Calculated properties

Compound	Symmetry	Case	Functional	Remark	Total magnetisation (charge state +4) [Bohr magnetons]
monoclinic HfO2	P21/c	S on O's site next to a vacancy of Hf	DFT-HSE06	the host may rearrange around S_O–v_Hf(+4); S_O–v_Hf can rearrange into a lower defect	0